formula & case & method & remark & ionisation energy (face with the higher vacuum level) [eV] & ionisation energy (face with the lower vacuum level) [eV] & electron affinity (face with the higher vacuum level) [eV] & electron affinity (face with the lower vacuum level) [eV] \\
\hline
free-standing (111) slab of nonpolar orthorhombic (Pbcn) Hf0.5Zr0.5O2 with 2 cation layers & indexed on a 4.9 × 5.7 × 5.2 Å cell, Hf and Zr in alternate planes, bare & one-shot HSE06 on r2SCAN+rVV10 orbitals and geometries & not checked against measurements; it may have no barrier to the lower form; only metastable; the k-mesh can miss a band edge & 7.89 & 7.67 & 2.43 & 2.22 \\